Simulation summary

Q: What does optB86b-vdW on r²SCAN geometries give for vacancy-mediated Si self-diffusion in titanium disilicide (TiSi2) (Fddd) (self-diffusion, cell setting with a < b < c) (remark: not checked against measurements; activation energies built on it missed their lab check)?
A: The migration energy in the (001) plane is 0.39 eV and the upper bound on the barrier to 3D long-range migration, Em is 0.67 eV.